{"formula": "V_Si close to the interface between nitrided SiO₂ and the polar faces of 4H-SiC", "case": "5.8 Å into the 4H-SiC from interface 1, the Si face, (0001), of 4H-SiC against nitrided SiO2, at a site bonded to 4 C", "xc": "HSE06", "remark": "one site in one model; this method missed its lab check", "Et − Ev (-1/-2), 4H-SiC [eV]": 2.30, "E_CBM − ε(-1/-2) in 4H-SiC [eV]": 0.83, "(-1/-2) charge transition level above the a-SiO₂ VBM [eV]": 4.79, "trap depth below the conduction band of amorphous SiO₂, -1/-2 transition [eV]": 2.68}